DFT results

HSE06 run on V_O carrying 2 extra F atoms near the Al2O3/In0.5Ga0.5As(110) heterointerface, 0.3 Å inside the amorphous Al2O3 layer, measured from interface 1 with the upper (110) face of In0.5Ga0.5As (remark: one site in one model; shallow levels aren't counted) finished: charge state stable throughout the band gap of In0.5Ga0.5As = 0.00 e